Computed values

PBEsol run on (0001) VCo₃ surface (R3̄m, #166), 19.9 Å thick layer (remark: doubtful) finished: magnetic moment per atom = 0.25 μ_B/atom
r2SCAN run on TaRh₅Ga₄ (P4/mmm, #123), Cd_Ga defect (site 2 of 2), substituted fraction x = 1/16 finished: D(E) averaged from about 0.4 eV below to about 0.4 eV above EF = 0.343 states/eV per atom